Simulation summary

Q: What does r²SCAN give for Hf₂ZnAl [Amm2, #38]?
A: The mean interband ε2 from 800 to 2500 nm is 20.

Task: estimate the r2SCAN+rVV10 result for Y₄Bi₂AsS [P2/m, #10].
Answer: mean interband ε2 from 800 to 2500 nm 4.8

Q: What does r²SCAN give for TmCuPb [P6₃mc, #186]?
A: The mean interband ε2 from 800 to 2500 nm is 12.

Task: estimate the r²SCAN result for YNbSi [P4/nmm].
Answer: mean interband ε2 from 800 to 2500 nm 18